DFT results

HSE06 gives MgNi2O3 [Immm] a magnetic moment of 0.00 μB per atom.
r2SCAN+rVV10 gives AlKSiTeSe3 [P1] a density of 3.57 g/cm³, an energy above competing phases of -9 meV/atom and a cohesive energy of 3.77 eV/atom.